A (010)-oriented surface of monoclinic CoPdAu$_2$Sn$_4$ (C2/m) (10.3-Å-thick slab) was studied in TASK, where its work function equals 4.24 eV.
The (100) surface of AgInBi (Immm) (8.3 Å film) was studied in hybrid DFT (HSE06), where its work function equals 4.11 eV.
A (110)-oriented surface of tetragonal NbAu$_2$Ag (P4/mmm) (4.1-Å-thick slab) was studied in rMS-RPBEl, where its work function equals 4.25 eV.
A (100)-oriented surface of orthorhombic La$_6$Ag$_5$Al (Cmmm) (7.9-Å-thick slab) was studied in DFT (r2SCAN), where its work function equals 3.03 eV.
The (11-20) surface of Zr4SnPN2 (P-6m2) (5.0 Å film) was studied in HSE12s, where its work function equals 3.39 eV.
A (110)-oriented surface of tetragonal Mg$_4$ZnSn$_3$ (P4/mmm) (11.3-Å-thick slab) was studied in rev-vdW-DF2, where its work function equals 4.13 eV.
Within r2SCAN+D3(BJ), a (100)-oriented surface of tetragonal Rb$_3$O$_4$F (I4/mmm) (10.1-Å-thick slab) is found to have a work function of 3.78 eV.
A (11-20)-oriented surface of rhombohedral LaFeO$_3$ (R-3c) (10.9-Å-thick slab) was studied in DFT-PBEsol, where its work function equals 4.30 eV.
A (110)-oriented film of MgIr$_4$ (~13 Å thick ({210} of the parent cubic lattice), outermost Ir replaced by Ru) was studied in optB88-vdW, where its work function equals 4.63 eV.
A (110)-oriented surface of tetragonal MgNbPt$_2$ (P4/mmm) (6.1-Å-thick slab) was studied in MS-PBEl, where its work function equals 4.33 eV.
Within MVS, a (110)-oriented surface of tetragonal Zr$_2$AuZn (P4/mmm) (8.7-Å-thick slab) is found to have a work function of 3.86 eV.
Within hybrid DFT (HSE06), the (100) surface of Ag8Al (I4/mmm) (12.8 Å film) (remark: doubtful) is found to have a work function of 4.04 eV.
Within DFT-PBEsol, a (10-11)-oriented film of Ta$_7$Cr$_6$ (approx. thickness 8 Å, Co instead of the outermost Cr) is found to have a work function of 4.30 eV.
A (111)-oriented surface of cubic Ca$_6$Sn$_2$O (Fm-3m) (16.9-Å-thick slab) was studied in PBEsol+D3(BJ), where its work function equals 3.32 eV.
Within DFT (r2SCAN), a (110)-oriented surface of orthorhombic Hf$_2$ZrO (Pnna) (9.4-Å-thick slab) is found to have a work function of 3.37 eV.
The (100) surface of Sc4FeRh3 (I4/mmm) (4.5 Å film) was studied in hybrid DFT (HSE06) (remark: doubtful), where its work function equals 3.41 eV.
Within DFT (r2SCAN), the (110) surface of MgRh5Zn4 (P4/mmm) (6.4 Å film) is found to have a work function of 4.71 eV.
Within vdW-DF-cx, the (110) surface of Sc3Ru2Ni (P4/mmm) (4.5 Å film) is found to have a work function of 4.04 eV.
Within HSE03, a (001)-oriented surface of orthorhombic PdNi$_2$P (Cmcm) (9.7-Å-thick slab) is found to have a work function of 4.31 eV.
Within DFT-PBEsol, a (100)-oriented surface of orthorhombic ScPd$_4$Au (Cmmm) (6.0-Å-thick slab) is found to have a work function of 4.61 eV.
A (101) film of Ti4SiBi2 (about 9 Å thick (on the ordered crystal's own axes)) was studied in HSEsol, where its work function equals 3.81 eV.
The (010) surface of BaFeN3 (C2/m) (8.9 Å film) was studied in DFT-PBEsol, where its work function equals 2.79 eV.
A (110) film of Ta5Mo4Co (about 9 Å thick) was studied in DFT-PBEsol, where its work function equals 4.73 eV.
A (100)-oriented surface of tetragonal Ga$_2$SbS$_4$ (I4/m) (10.8-Å-thick slab) was studied in DFT (r2SCAN), where its work function equals 5.73 eV.
A freestanding sheet of hexagonal Ni$_2$PTe$_2$ (P6$_3$/mmc) (N = 3 layers) was studied in OFR2, where its work function equals 4.38 eV.
Within HSE12s, a (10-11)-oriented surface of hexagonal FeGe (7.7-Å-thick slab) (remark: doubtful) is found to have a work function of 4.66 eV.
A (110)-oriented surface of cubic MgMnAu$_2$ (Fm-3m) (4.5-Å-thick slab) was studied in r2SCAN+rVV10, where its work function equals 4.10 eV.
The (101) surface of Hf2TiRh3 (P4/mmm) (8.8 Å film) was studied in DFT (r2SCAN), where its work function equals 3.97 eV.
Within DFT (r2SCAN), a (010)-oriented surface of orthorhombic Mn$_2$Fe$_3$Al$_3$ (Immm) (5.9-Å-thick slab) (remark: doubtful) is found to have a work function of 4.75 eV.
Within DFT (r2SCAN), a (001)-oriented surface of monoclinic Sc$_2$Mo$_2$C$_3$ (C2/m) (15.5-Å-thick slab) is found to have a work function of 3.97 eV.
A (100)-oriented surface of tetragonal Au$_5$Ag$_4$ (I4/mmm) (4.3-Å-thick slab) was studied in hybrid DFT (HSE06), where its work function equals 4.78 eV.
Within optB88-vdW, a (11-20)-oriented surface of trigonal La$_2$Pt$_3$NiIn$_2$ (P3m1) (4.6-Å-thick slab) is found to have a work function of 3.12 eV.